Calculations on intermetallic TiRu6Rh (Fm-3m) with r²SCAN yield a resistivity ρ at 300 K of 13.3 μΩ-cm.
Calculations on InGa2BP4 (R3m) (+1% biaxial strain in the (0001) plane, other dimensions held) with HISS yield a calculated band gap of 1.23 eV.
Calculations on F (Cmce) (under an applied pressure of 3 GPa) with rVV10 (remark: without LO-TO splitting) yield a highest Γ-point phonon frequency of 858 cm⁻¹.
Calculations on Mg4SnSe2Te3 (R3m) with r2SCAN+rVV10 yield a V/N of 24.9 Å^3/atom.
Calculations on sodium oxide (NaO3) (P21) (under an applied pressure of 5 GPa) with mBEEF (remark: doubtful: the cell's symmetry or starting geometry may have kept it from a lower structure) yield a density of electronic states g(E) within roughly 0.2 eV on either side of the Fermi level of 0.969 states/eV per atom.
With HSE, we obtain for YWO4 (Cmmm) (-3% biaxial strain in the (001) plane) a V/N of 12.4 Å^3/atom.
Calculations on titanium phosphide (TiP4) (C2/m) with GGA-PBEsol (remark: without LO-TO splitting) yield a highest Γ-point phonon frequency of 462 cm⁻¹.
With optPBE-vdW, we obtain for AlB2N3 (P3m1) (+1% uniaxial deformation along [11-20], cell otherwise fixed) a strain-induced change in total energy of 1.116 meV/atom and a uniaxial stress σ (positive in tension) of 5.014 GPa.
With TASK, we obtain for Au6TeSe6 (R-3m) a calculated band gap of 0.00 eV.
With GGA-PBEsol, we obtain for ZrVN (P3m1) a lowest q = 0 optical phonon frequency ν_opt (minus sign if imaginary) of 156.9 cm⁻¹, a ρab (phonon-limited, 300 K) of 53.39 μΩ-cm, a phonon-limited resistivity along the c axis at 300 K of 42.16 μΩ-cm, a λe-ph of 0.239 and an electronic MFP λe (T = 300 K) of 5.549 nm.
Calculations on lanthanum yttrium scandium antimonide (LaYSc2Sb2) (Imma) with GGA-PBEsol yield a density of electronic states g(E) within roughly 0.4 eV on either side of the Fermi level of 1.056 states/eV per atom, an arithmetic mean of the Voigt and Reuss shear moduli of 38.41 GPa, an aggregate Young's modulus Y (VRH) of 97.75 GPa, a maximum phonon frequency at Γ (simulation cell) of 244.4 cm⁻¹, an energy of mixing ΔE_mix (reference states: YScSb and LaScSb, both in space group P4/nmm) of 16.13 meV/atom and a Poisson's ratio (Hill) of 0.273.
Calculations on yttrium aluminum fluoride (YAlF6) (Fm-3m) with GGA-PBEsol yield a conduction-band effective mass of 0.61 mₑ.
Calculations on intermetallic ZrPtNi4 (F-43m) with MACE-MPA-0 (machine-learned potential) yield a B0 of 220 GPa.
With r²SCAN, we obtain for intermetallic Ba2AuIn3 (Cm) (biaxially strained by -1.5% in the (001) plane) a lowest q = 0 optical phonon frequency ν_opt (minus sign if imaginary) of 33.98 cm⁻¹.
With r²SCAN, we obtain for barium strontium hafnium oxide (BaSr2Hf3O9) (P4/mmm) a ΔEf of -3.63 eV/atom.
Calculations on strontium tin fluoride (SrSnF6) (R-3) with r2SCAN+SOC yield a conduction-band effective mass of 0.61 mₑ.
With GGA-PBEsol, we obtain for strontium yttrium iron oxide (Sr2YFeO6) (Fm-3m) (remark: not the ground state) a V/N of 12.8 Å^3/atom.
Calculations on In4NAs3 (Cm) with HISS yield a V/N of 24.1 Å^3/atom.
Calculations on Cu2CdGeS2Te2 (Fmm2) with HSE yield a calculated minimum direct band gap of 0.763 eV.
Calculations on nickel niobium phosphide (NiNbP2) (P63/mmc) with SevenNet-l3i5 (machine-learned potential) yield an arithmetic mean of the Voigt and Reuss shear moduli of 91.45 GPa, an aggregate Young's modulus Y (VRH) of 240.2 GPa, an elastic stiffness coefficient c11 of 283.8 GPa, an elastic stiffness coefficient c12 of 142.1 GPa, an elastic stiffness coefficient c13 of 183.8 GPa and an elastic stiffness coefficient c33 of 386.1 GPa.
With HSE, we obtain for hafnium zirconium ruthenium antimonide (HfZrRu2Sb2) (P-4m2) (under uniaxial strain of -1.2% in the [110] direction) a calculated band gap of 0.00 eV.
Calculations on BaHBrCl (Pm) with r²SCAN yield a ΔEf of -2.09 eV/atom.
With rVV10, we obtain for intermetallic Ag7Sn (Fm-3m) a density of electronic states g(E) within roughly 0.2 eV on either side of the Fermi level of 0.264 states/eV per atom.
In experiments on MgTiO3 (R-3), the band gap is 3.7 eV (geikielite). With GGA-PBEsol, we obtain for geikielite (MgTiO3) a calculated band gap of 3.59 eV.
With HSE, we obtain for LuRhAu2 (P4/mmm) a density of electronic states g(E) within roughly 0.2 eV on either side of the Fermi level of 0.117 states/eV per atom, an arithmetic mean of the Voigt and Reuss shear moduli of 49.30 GPa, an aggregate Young's modulus Y (VRH) of 133.0 GPa, an elastic stiffness coefficient c11 of 212.8 GPa, an elastic stiffness coefficient c12 of 114.6 GPa and an elastic stiffness coefficient c13 of 112.3 GPa.
With HSE06+D3(BJ), we obtain for ZrSeS4 (P2/m) a V/N of 20.8 Å^3/atom.
With PET-OMat-S (machine-learned potential), we obtain for Pt6Si3Ge (C2/m) a transverse sound velocity vt of the polycrystalline aggregate of 2.143 km/s and a Debye temperature (elastic) of 287.2 K.
Calculations on Li2SnGeBr6 (R3) with MACE-MPA-0+D3(BJ) (machine-learned potential) yield an arithmetic mean of the Voigt and Reuss shear moduli of 8.36 GPa, an aggregate Young's modulus Y (VRH) of 22.00 GPa, an elastic stiffness coefficient c11 of 32.02 GPa, an elastic stiffness coefficient c12 of 17.78 GPa, an elastic stiffness coefficient c13 of 13.28 GPa and an elastic stiffness coefficient c33 of 27.94 GPa.
With GGA-PBEsol, we obtain for intermetallic SrPt2In2 (I4/mmm) a lowest q = 0 optical phonon frequency ν_opt (minus sign if imaginary) of 77.28 cm⁻¹, a ρab (phonon-limited, 300 K) of 12.35 μΩ-cm, a phonon-limited resistivity along the c axis at 300 K of 14.13 μΩ-cm, a λe-ph of 0.394 and an electronic MFP λe (T = 300 K) of 9.681 nm.
With r²SCAN, we obtain for gamma-WO3 (remark: doubtful: the cell's symmetry or starting geometry may have kept it from a lower structure) a lowest q = 0 optical phonon frequency ν_opt (minus sign if imaginary) of -29.87 cm⁻¹.
Calculations on AlBAs2 (P-4m2) with PBEsol on HSE06 bands + SOC yield a μh (⊥ c, 300 K) of 1011 cm2/V·s and a mean transverse hole mobility μh (⊥ loading axis, T = 300 K) of 1011 cm2/V·s.
With r²SCAN, we obtain for TaAu2 (P6/mmm) a lowest q = 0 optical phonon frequency ν_opt (minus sign if imaginary) of 44.63 cm⁻¹.